First-principles data

We ran r²SCAN on PtIrGeSi (space group Pm) and found that its density is 13.24 g/cm³, its mean distance to the nearest neighbour is 2.438 Å, its lattice constant a is 5.535 Å, its lattice constant b is 3.605 Å, its lattice constant c is 6.134 Å and its β of the conventional cell is 90.17 °. When tetragonal Hf2NbGe2 (space group P4/mbm, No. 127) is calculated with r²SCAN, the density is 10.98 g/cm³, the mean distance to the nearest neighbour is 2.637 Å, the lattice constant a is 6.935 Å, the lattice constant c is 3.743 Å and the mean distance from the Nb site to its 4 nearest neighbours is 2.721 Å. When rhombohedral ZnTiO3 (space group R32, No. 155) is calculated with HSE06, the density is 5.144 g/cm³ and the mean distance to the nearest neighbour is 1.942 Å. Measurements on ZnTiO3 (R-3) find a density of 5.16 g/cm³. When Cl (space group C2/m) is calculated with HSE06+D3, the density is 1.803 g/cm³, the mean distance to the nearest neighbour is 1.968 Å, the lattice constant b is 4.053 Å, the lattice constant c is 9.508 Å, the β of the conventional cell is 110.3 ° and the shortest distance from Cl to another atom is 1.966 Å. Measurements on Cl2 (solid, Cmce) find a density of 2.09 g/cm³ (113 K, macroscopic). We ran PBEsol on monoclinic ZnWSe4 (space group P2/c, No. 13) and found that its density is 7.148 g/cm³, its mean distance to the nearest neighbour is 2.434 Å, its lattice constant a is 5.647 Å, its lattice constant b is 7.530 Å, its lattice constant c is 6.174 Å and its β of the conventional cell is 90.65 °. When monoclinic ZrPdNi2Si4 (space group Pm, No. 6) is calculated with PBEsol, the density is 6.455 g/cm³, the mean distance to the nearest neighbour is 2.356 Å, the lattice constant a is 5.147 Å, the lattice constant b is 3.644 Å, the lattice constant c is 6.024 Å and the β of the conventional cell is 103.3 °. We ran PBEsol on orthorhombic WCo5PtAl (space group Amm2, No. 38) and found that its density is 12.41 g/cm³, its mean distance to the nearest neighbour is 2.490 Å, its lattice constant a is 4.055 Å, its lattice constant b is 5.261 Å, its lattice constant c is 8.792 Å and its mean distance from the W site to its 12 nearest neighbours is 2.557 Å. We ran r²SCAN on orthorhombic YTaO4 (space group Cmc21, No. 36) and found that its density is 7.026 g/cm³, its mean distance to the nearest neighbour is 1.999 Å, its lattice constant a is 3.853 Å, its lattice constant b is 15.13 Å, its lattice constant c is 5.414 Å and its mean distance from the Y site to its 7 nearest neighbours is 2.386 Å. Measurements on YTaO4 (phase not stated) find a density of 7.5 g/cm³ (Nb-activated phosphor). We ran r²SCAN on rhombohedral In4GaN4Bi (space group R3m, No. 160) and found that its density is 6.965 g/cm³, its mean distance to the nearest neighbour is 2.190 Å, its lattice constant a is 3.504 Å, its lattice constant c is 53.41 Å and its mean distance from the N site to its 4 nearest neighbours is 2.149 Å. When PbZn3S4 (space group R3m) is calculated with r²SCAN, the density is 4.888 g/cm³, the mean distance to the nearest neighbour is 2.391 Å, the lattice constant a is 3.868 Å, the lattice constant c is 41.81 Å and the mean distance from the S site to its first shell of neighbours is 2.351 Å. We ran HSE06 on monoclinic K3Ag2AuAs2 (space group P21/m, No. 11) and found that its density is 4.957 g/cm³, its mean distance to the nearest neighbour is 2.879 Å, its lattice constant a is 7.787 Å, its lattice constant b is 6.176 Å, its lattice constant c is 10.03 Å and its β of the conventional cell is 109.2 °. When orthorhombic VWAs2 (space group Pmc21, No. 26) is calculated with r²SCAN, the density is 10.15 g/cm³, the mean distance to the nearest neighbour is 2.472 Å, the lattice constant a is 3.392 Å, the lattice constant b is 6.252 Å, the lattice constant c is 5.933 Å and the mean distance from the W site to its 10 nearest neighbours is 2.738 Å. When cubic LaMn3O4 (space group Pm-3n, No. 223) is calculated with r²SCAN, the density is 6.032 g/cm³, the mean distance to the nearest neighbour is 2.134 Å, the lattice constant a is 5.872 Å and the mean distance from the Mn site to its 4 nearest neighbours is 2.076 Å. When hexagonal AlB2 (space group P6/mmm, No. 191) (uniaxial strain ∥ [11-20]: +2%) is calculated with r²SCAN, the density is 3.126 g/cm³, the mean distance to the nearest neighbour is 1.943 Å and the longest distance from Al to its first shell of neighbours is 2.398 Å. Measurements on unstrained AlB2 (P6/mmm) find a density of 3.15 g/cm³ (X-ray). We ran rev-vdW-DF2 on monoclinic TaSn3Se8 (space group P2/m, No. 10) and found that its density is 6.307 g/cm³, its mean distance to the nearest neighbour is 2.680 Å, its lattice constant a is 6.763 Å, its lattice constant b is 3.772 Å, its lattice constant c is 12.06 Å and its β of the conventional cell is 90.40 °. We ran PBEsol on UPdIn (space group P-62m) and found that its density is 12.19 g/cm³, its mean distance to the nearest neighbour is 2.835 Å, its lattice constant a is 7.169 Å, its lattice constant c is 4.217 Å and its mean distance from the In site to its 12 nearest neighbours is 3.081 Å. Experiment gives it a = 7.414 Å (Fe2P type). When cubic Ba2TlSbO6 (space group Fm-3m, No. 225) (under biaxial strain of -4.5% in the (001) plane) is calculated with HSE06, the density is 8.226 g/cm³, the mean distance to the nearest neighbour is 2.140 Å, the shortest distance from Tl to its first shell of neighbours is 2.085 Å, the longest distance from Tl to its first shell of neighbours is 2.371 Å and the strain normal to the (001) plane is 4.057 %. We ran PBEsol on monoclinic FeSn (space group C2/m, No. 12) (AFM stacking of FM (010) layers) and found that its density is 8.613 g/cm³ and its mean distance to the nearest neighbour is 2.564 Å. We ran r²SCAN on trigonal Ta2Ti3C2N3 (space group P3m1, No. 156) and found that its density is 8.993 g/cm³, its mean distance to the nearest neighbour is 2.185 Å, its lattice constant a is 2.968 Å, its lattice constant c is 13.83 Å and its mean distance from the Ti site to its 6 nearest neighbours is 2.185 Å. We ran rev-vdW-DF2 on trigonal ZrSeTe (space group P3m1, No. 156) and found that its density is 6.009 g/cm³, its mean distance to the nearest neighbour is 2.788 Å, its lattice constant a is 3.835 Å, its lattice constant c is 19.39 Å and its mean distance from the Zr site to its 6 nearest neighbours is 2.801 Å. We ran r²SCAN on tetragonal MgScAl6 (space group P4/mmm, No. 123) and found that its density is 2.793 g/cm³, its mean distance to the nearest neighbour is 2.889 Å, its lattice constant a is 5.794 Å, its lattice constant c is 4.093 Å and its mean distance from the Al site to its 12 nearest neighbours is 2.896 Å. We ran HSE06 on orthorhombic BaAu2GeS2Se2 (space group P21212, No. 18) and found that its density is 6.297 g/cm³, its mean distance to the nearest neighbour is 2.424 Å, its lattice constant a is 8.105 Å, its lattice constant b is 8.238 Å, its lattice constant c is 6.524 Å and its mean distance from the Ba site to its 6 nearest neighbours is 3.410 Å. We ran HSE06 on Zn2MoO5 (space group C2) and found that its density is 5.181 g/cm³, its mean distance to the nearest neighbour is 1.873 Å, its lattice constant a is 10.26 Å, its lattice constant b is 3.833 Å, its lattice constant c is 6.158 Å and its β of the conventional cell is 125.7 °. When orthorhombic La4Bi3Te (space group Cmmm, No. 65) is calculated with r²SCAN, the density is 7.500 g/cm³ and the mean distance to the nearest neighbour is 3.300 Å.